Crystal; Space group; Case; Theory; Remark; Density of states within about 0.2 eV of the Fermi energy [states/eV per atom]; Spin polarization P close to the Fermi level [%]; Largest on-site spin moment [Bohr magnetons]
orthorhombic CoSmY; Immm; +1% biaxial strain in the (100) plane; SOGGA; doubtful; 3.704; 78.27; 5.539